Computed values

When orthorhombic LaGe5 (Immm, No. 71) is calculated with r2SCAN meta-GGA, the reflectivity at 450 nm is 65 %, the reflectivity at 550 nm is 67 %, the reflectivity at 633 nm is 66 % and the reflectivity at 650 nm is 66 %.

We ran r2SCAN meta-GGA on La3Au2Zn (Cmmm) and found that its reflectivity at 450 nm is 53 %, its reflectivity at 550 nm is 65 %, its reflectivity at 633 nm is 60 % and its reflectivity at 650 nm is 59 %.